Calculated properties

(001)-oriented Rb2Pb4O7 surface (P-1), top layer 2 O, then Pb2O | r2SCAN meta-GGA | outer atoms move out from slab middle (O) 0.04 Å
(001)-oriented Sr2PdO3 surface (Immm), top layer O, then Sr | r2SCAN meta-GGA | outer atoms move out from slab middle (O) -0.01 Å
(110)-oriented Ag2MgGeS4 surface (Pmn21), top layer Mg, then S | r2SCAN meta-GGA | outer atoms move out from slab middle (Mg) -0.77 Å
(010)-oriented GeSb2Te4 surface (Pbam), top layer Te, then Sb | r²SCAN+rVV10 | outer atoms move out from slab middle (Te) 0.01 Å
(10-10)-oriented TmRhSn surface (P-62m), top layer Tm, then Rh | r2SCAN meta-GGA | outer atoms move out from slab middle (Tm) -0.24 Å
(0001)-oriented Bi3Te2S surface (P-3m1), top layer S, then Bi | r²SCAN+rVV10 | outer atoms move out from slab middle (S) 0.00 Å
(110)-oriented vacancy-ordered double perovskite Cs2TeCl6 surface, top layer a half layer of Cl, then Cs2TeCl2 | r²SCAN+rVV10 | outer atoms move out from slab middle (Cl) -0.03 Å
(010)-oriented P2Te2O9 surface (Cc), top layer O, then Te | r2SCAN meta-GGA | outer atoms move out from slab middle (O) 0.12 Å
(001)-oriented C11b TaNi2 surface, top layer Ni, then Ta | r2SCAN meta-GGA | outer atoms move out from slab middle (Ni) -0.06 Å
(111)-oriented Cs2P3 surface (Fmmm), top layer Cs, then P, Cs and P | r²SCAN+rVV10 | outer atoms move out from slab middle (Cs) 0.00 Å
(110)-oriented zircon-type TbCrO4 surface, top layer 2 O, then TbCr, pattern: 2 of 2 that end so | r2SCAN meta-GGA | outer atoms move out from slab middle (O) 0.04 Å
(001)-oriented BaFe2As2 surface (I4/mmm), top layer a half layer of Ba, then As | r2SCAN meta-GGA | outer atoms move out from slab middle (Ba) -0.47 Å
(101)-oriented tetragonal SrCuO2 surface, top layer a half layer of O, then SrCuO | r2SCAN meta-GGA | outer atoms move out from slab middle (O) -0.34 Å
Cs3Cr2Br9 (P63/mmc), (10-10) surface, ending in half a plane of Cs over Br | r²SCAN+U+rVV10 | outer atoms move out from slab middle (Cs) -0.13 Å
(100)-oriented Na4UO5 surface (I4/m), top layer Na, then O and Na | r2SCAN meta-GGA | outer atoms move out from slab middle (Na) 0.03 Å
(111)-oriented Cu3Al surface (P4/mmm), top layer Cu3Al, then Cu3Al | r2SCAN meta-GGA | outer atoms move out from slab middle (Cu) -0.03 Å | outer atoms move out from slab middle (Al) 0.12 Å
(11-20)-oriented WFeP8 surface (P-31c), top layer P, then P and P | r2SCAN meta-GGA | outer atoms move out from slab middle (P) 0.01 Å
(010)-oriented Sc(NH3)Br3 surface (P-1), top layer Br, then Br and H | r²SCAN+rVV10 | outer atoms move out from slab middle (Br) 0.73 Å
(001)-oriented Gd5Ru2 surface (C2/c), top layer GdRu, then Gd | r2SCAN meta-GGA | outer atoms move out from slab middle (Gd) -0.07 Å | outer atoms move out from slab middle (Ru) -0.34 Å
(01-2)-oriented C7H7NO5U surface (P-1), top layer H (out of O2H3), then O2H2 (out of O2H3) and C | r²SCAN+rVV10 | outer atoms move out from slab middle (H) 0.01 Å
(001)-oriented BaPt2Ga2 surface (P21/c), top layer a half layer of Ba, then Pt | r2SCAN meta-GGA | outer atoms move out from slab middle (Ba) -0.21 Å
La2MgIn8 (P4/mmm), (113) surface, ending in 2 In over LaIn | r2SCAN meta-GGA | outer atoms move out from slab middle (In) 0.07 Å
(010)-oriented Ag2SnSe3 surface (Imm2), top layer AgSe, then SnSe | r²SCAN+rVV10 | outer atoms move out from slab middle (Ag) -0.67 Å | outer atoms move out from slab middle (Se) 0.09 Å
(012)-oriented BiN2F3 surface (P21/m), top layer Bi, then NF | r²SCAN+rVV10 | outer atoms move out from slab middle (Bi) -0.09 Å